Computed values

At the MS0 level, the (100) facet of tetragonal UOSe (uranium oxyselenide) (P4/nmm, tetragonal) (slab thickness = 7.6 Å) (remark: doubtful: it includes the strain energy of another functional's geometry) shows a surface energy of 0.50 J/m2.
According to r²SCAN, the (112̄0) facet of trigonal Cu₂Al₃ (P3̄m1, trigonal) (slab thickness = 8.2 Å) has a surface energy of 1.10 J/m2.
According to HSE06, the (001) surface of Fe3N2 (Pnma) (22.0 Å film) (remark: doubtful: it includes the strain energy of another functional's geometry) has a surface energy of 1.65 J/m2.
At the r²SCAN level, the (11-20) surface of InSiO3 (P-31m) (9.5 Å film) shows a surface energy of 1.01 J/m2.
At the SevenNet-0 (machine-learned potential) level, the (110) facet of tetragonal Ti₄RuFe₃ (P4/mmm, tetragonal) (slab thickness = 10.4 Å) shows a surface energy of 1.87 J/m2.
At the r²SCAN level, the (110) facet of tetragonal Mg₅Hf₃ (P4/mmm, tetragonal) (slab thickness = 6.6 Å) shows a surface energy of 1.28 J/m2.
According to HSE06, the (110) facet of tetragonal Ba₃LaAg₄ (P4/mmm, tetragonal) (slab thickness = 13.9 Å) (remark: doubtful: it includes the strain energy of another functional's geometry) has a surface energy of 0.46 J/m2.
At the r2SCAN+SOC level, the (110) surface of IrRhAl2 (Fm-3m) (6.3 Å film) shows a surface energy of 2.11 J/m2.